{"compound": "SnSi₇", "space_group": "I4̄2m, No. 121", "method": "HSE06", "theoretical bandgap energy [eV]": 1.02}
{"compound": "Zr₄PdAu", "space_group": "Cmmm, No. 65", "method": "HSE06", "theoretical bandgap energy [eV]": 0.00}